{"formula": "InGaZnO4 (amorphous, bare surface)", "case": "surface Ga atom (bonded to 4 O, and to Cl of the adsorbate; 2.1 Å below the adsorbate-free surface's top heavy atom) beside intact adsorbed ZrCl4, coverage 0.86 × 10¹⁴ cm⁻²", "xc": "HSE06 ΔSCF on r²SCAN+rVV10 geometries", "remark": "its lab check passed, but had no case like this; one small patch, and a learned potential made the glass; its calibration, in a metal, may not carry over", "BE(Ga 2p3/2) relative to E_vac of the surface prior to adsorption (single-line experimental calibration) [eV]": 1123.74}